r2SCAN with HSE06 band edges gives a missing S atom (v<sub>S</sub>) in calcium thiogallate (Fddd) (Wyck. 32h, x/a = 0.0, y/b = 0.25, z/c = 0.67) (remark: further charges may be stable) a (+2/0) defect level above the top of the valence band of 1.67 eV, a (+2/0) defect level below the bottom of the conduction band of 2.28 eV, a (0/−1) defect level above the top of the valence band of 3.03 eV, a (0/−1) defect level below the bottom of the conduction band of 0.92 eV, a (−1/−2) defect level above the top of the valence band of 3.24 eV and a (−1/−2) defect level below the bottom of the conduction band of 0.71 eV.